the mean of r²SCAN and BEEF-vdW run on O on Rh–Ir–Rh(111) under -2.5% strain finished: O adsorption energy at 1/4 ML = -1.93 eV, O adsorption energy from 1/4 to 1/2 ML = -1.40 eV, O adsorption energy from 1/2 to 1 ML = -0.107 eV, change in work function at 1/4 ML = 0.71 eV, upright O vibration at 1/4 ML = 505 cm⁻¹, energy of swapping the top two layers under oxygen = 0.20 eV/atom
the mean of r²SCAN and BEEF-vdW run on O/Tc(0001) at -1.8% strain finished: O adsorption energy at 1/4 ML = -3.49 eV, O adsorption energy from 1/4 to 1/2 ML = -3.23 eV, O adsorption energy from 1/2 to 1 ML = -2.69 eV, change in work function at 1/4 ML = 0.38 eV, upright O vibration at 1/4 ML = 527 cm⁻¹, energy of swapping the top two layers under oxygen = 0.00 eV/atom
RPA (GPAW) run on oxygen on the (111) face of platinum finished: O adsorption energy at 1/4 ML = -1.16 eV, O adsorption energy from 1/4 to 1/2 ML = -0.562 eV, O adsorption energy from 1/2 to 1 ML = 0.476 eV
r²SCAN (our DFT code, free layers: 2, layers: 4) run on O/Y(0001) at -4.5% strain finished: O adsorption energy at 1/4 ML = -6.35 eV, change in work function at 1/4 ML = 0.20 eV, upright O vibration at 1/4 ML = 280 cm⁻¹
PET-MAD (a learned potential) run on oxygen on a monolayer of Ni on Cu on Ru(0001) at -4.9% strain finished: O adsorption energy at 1/4 ML = -3.97 eV, O adsorption energy from 1/4 to 1/2 ML = -3.07 eV, O adsorption energy from 1/2 to 1 ML = -1.47 eV, upright O vibration at 1/4 ML = 487 cm⁻¹
BEEF-vdW (VASP, free layers: 2, k points: 12, layers: 4) run on O adlayer on a monolayer Ni film atop Zn on Co(0001) under an imposed strain of +2% finished: O adsorption energy at 1/4 ML = -2.20 eV, O adsorption energy from 1/4 to 1/2 ML = -1.34 eV, O adsorption energy from 1/2 to 1 ML = 0.213 eV, change in work function at 1/4 ML = 0.75 eV, upright O vibration at 1/4 ML = 469 cm⁻¹
r²SCAN (our DFT code, four layers) run on O/Pb(111) at +3% strain finished: O adsorption energy at 1/4 ML = -1.50 eV, O adsorption energy from 1/4 to 1/2 ML = -1.56 eV, O adsorption energy from 1/2 to 1 ML = -1.56 eV, upright O vibration at 1/4 ML = 245 cm⁻¹
PET-MAD (a learned potential) run on chemisorbed O on 1 ML Ti/Ir(111) strained by +8% finished: O adsorption energy at 1/4 ML = -7.23 eV, O adsorption energy from 1/4 to 1/2 ML = -7.02 eV, O adsorption energy from 1/2 to 1 ML = -6.44 eV, upright O vibration at 1/4 ML = 478 cm⁻¹
PET-MAD (a learned potential) run on O_ads on Tc/V(110) capped with one monolayer of Rh finished: O adsorption energy at 1/4 ML = -3.64 eV, O adsorption energy from 1/4 to 1/2 ML = -1.97 eV, O adsorption energy from 1/2 to 1 ML = -1.23 eV, upright O vibration at 1/4 ML = 440 cm⁻¹
BEEF-vdW (VASP, free layers: 2, k points: 12, layers: 4) run on oxygen on the (111) face of palladium finished: O adsorption energy at 1/4 ML = -1.21 eV, change in work function at 1/4 ML = 0.60 eV
r²SCAN (our DFT code) run on oxygen on the (0001) face of hafnium finished: O adsorption energy at 1/4 ML = -6.39 eV, O adsorption energy from 1/4 to 1/2 ML = -6.25 eV, O adsorption energy from 1/2 to 1 ML = -5.64 eV, change in work function at 1/4 ML = -0.18 eV, upright O vibration at 1/4 ML = 446 cm⁻¹
PET-MAD (a learned potential) run on oxygen on a monolayer of Ru on Rh on Ru(0001) at -4% strain finished: O adsorption energy at 1/4 ML = -3.41 eV, O adsorption energy from 1/4 to 1/2 ML = -3.30 eV, O adsorption energy from 1/2 to 1 ML = -2.17 eV, upright O vibration at 1/4 ML = 553 cm⁻¹